{"formula": "LaNiSi2", "sg": "Cmcm", "xc": "r²SCAN", "mean formation energy of a set of vacancies [eV]": 1.77}
{"formula": "NiCuZn2", "sg": "P4/mmm", "xc": "r²SCAN", "mean formation energy of a set of vacancies [eV]": 0.67}